## gaseous IrO2, name: iridium dioxide
ωB97M-V//ωB97X-D3(BJ) results
Ir 6s character of the orbital vacated on vertical ionization: 53 %
Ir 5d character of the orbital vacated on vertical ionization: 31 %
O 2p character of the orbital vacated on vertical ionization: 15 %
rms radius of the orbital vacated by ionization without geometry relaxation: 1.4 Å